compound & space group & theory & bulk modulus K [GPa] & lab value \\
\hline
LuNiAl4 & Cmcm & r²SCAN & 105 & - \\
Mg2Rh5GeB2 & No. 127 & r²SCAN & 208 & - \\
cubic perovskite TlMnCl3 & Pm-3m & r²SCAN+U+rVV10 & 42 & - \\
NiO & Fm-3m & r²SCAN+U & 213 & bulk modulus 190 GPa (rocksalt) \\
WNi6Al & P4/mmm & r²SCAN & 231 & - \\
Y3Te2Se2 & No. 12 & r²SCAN+rVV10 & 50 & - \\
cubic Na3PSe4 & I-43m & r²SCAN & 23 & - \\
AgIn3As2S2 & P-4m2 & r²SCAN+rVV10 & 61 & - \\